DFT results

MgPdGa (I4mm)
functional: r2SCAN meta-GGA
V/N: 15.9 A^3/atom

gamma-manganese(II) sulfide (P63mc), 3 GPa
functional: r2SCAN meta-GGA
remark: not the ground state
highest spin moment of any atom: 4.238 Bohr magnetons
measured: MnS (wurtzite, P63mc) at ambient pressure: ordered moment 5 μB (for Mn)